Computed values

Crystal  Space group  Method  Result
Bi2O3  Pbcn  DFT (r2SCAN)  average Bi Bader charge 1.86 e; average O Bader charge -1.24 e
SmCuAl  P-62m  DFT (r2SCAN)  average Sm Bader charge 1.36 e; average Cu Bader charge -1.56 e; average Al Bader charge 0.20 e